Calculated properties

ordered Hf$_{0.5}$Zr$_{0.5}$O$_2$ [No. 7], complex formed by Si at the Hf position and a native O interstitial, polar orthorhombic phase, Hf and Zr in alternate (001) planes, charge -1, spin 1/2, about C1 symmetry | r2SCAN on HSE06 geometries (remark: this charge is never the stable one) | net spin on all the Hf atoms 0.00 electrons | net spin on all the O atoms 1.03 electrons | net spin on all the Si atoms 0.00 electrons | net spin on all the Zr atoms -0.03 electrons
monoclinic hafnia [No. 14], complex formed by Mg at the Hf position and W at the Hf position, charge +1, spin 1/2, about C1 symmetry | r2SCAN on HSE06 geometries (remark: this charge is never the stable one) | net spin on all the Hf atoms -0.03 electrons | net spin on all the Mg atoms 0.00 electrons | net spin on all the O atoms 1.04 electrons | net spin on all the W atoms 0.00 electrons